DFT results

At the r2SCAN level, the (010) surface of Ba2Zr2TiO8 (Cm) shows a surface energy per unit area of 1.01 J m⁻².

At the r2SCAN level, the (001) surface of ScWO4Cl (P4/nmm) shows a surface energy per unit area of 0.27 J m⁻².

According to r2SCAN, the (110) B2 MnNi surface has a surface energy per unit area of 2.03 J m⁻².

At the r2SCAN level, the (11-20) As15Ga15MnTe surface (R3m, no. 160) shows a surface energy per unit area of 0.66 J m⁻².

According to r2SCAN+rVV10, the (01-13) Be3Se2Te surface (P3m1, no. 156) has a surface energy per unit area of 0.71 J m⁻².

At the PBEsol level, the (001) surface of ScNi4Si (Cmmm) (no spin) shows a surface energy per unit area of 2.28 J m⁻².

According to r2SCAN, the (0001) surface of Mn5Si3 (P63/mcm) has a surface energy per unit area of 1.74 J m⁻².

According to r2SCAN, the (10-10) Be6S5Te surface (P3m1, no. 156) has a surface energy per unit area of 0.42 J m⁻².

According to r2SCAN, the (-111) Nb38O40Ta surface (P1, no. 1) has a surface energy per unit area of 1.93 J m⁻².

At the r2SCAN level, the (0001) Al38N39V surface (P31m, no. 157) shows a surface energy per unit area of 2.29 J m⁻².

At the r2SCAN level, the (112) RbSn surface (I4_1/acd, no. 142) shows a surface energy per unit area of 0.19 J m⁻².

According to PBEsol, the (100) K2Mo2O7 surface (P-1, no. 2) has a surface energy per unit area of 0.28 J m⁻².

At the r2SCAN level, the (011) surface of SrNiO2 (P212121) (no spin) shows a surface energy per unit area of 0.82 J m⁻².

According to r2SCAN, the (221) Hf2Si2Ta surface (P4/mbm, no. 127) has a surface energy per unit area of 2.45 J m⁻².

At the r2SCAN level, the (320) AgGaO2 surface (Pna2_1, no. 33) (remark: may be polar) shows a surface energy per unit area of 1.02 J m⁻².

At the r2SCAN level, the (111) CuO3Sc surface (Pnma, no. 62) (remark: may be polar) shows a surface energy per unit area of 1.50 J m⁻².

According to r2SCAN, the (110) InO4Ta surface (I4_1md, no. 109) has a surface energy per unit area of 1.14 J m⁻².

At the r2SCAN level, the (11-21) 6H-AlN surface (remark: may be polar) shows a surface energy per unit area of 2.99 J m⁻².

According to r2SCAN, the (101) AlGaNa2O4 surface (I-4, no. 82) has a surface energy per unit area of 1.30 J m⁻².

At the r2SCAN level, the (100) surface of Mn3Ga (I4/mmm) shows a surface energy per unit area of 1.61 J m⁻².

At the r2SCAN level, the (01-18) B2Ho2Os7Sc surface (R3m, no. 160) shows a surface energy per unit area of 2.36 J m⁻².

According to r2SCAN+rVV10, the (101) surface of Zn7GeF16 (Pm) has a surface energy per unit area of 0.64 J m⁻².

According to r2SCAN+rVV10, the (20-1) Cs2F5OSb surface (Cm, no. 8) has a surface energy per unit area of 0.25 J m⁻².

At the r2SCAN level, the (110) surface of InGaAs2 (I-42d) shows a surface energy per unit area of 0.63 J m⁻².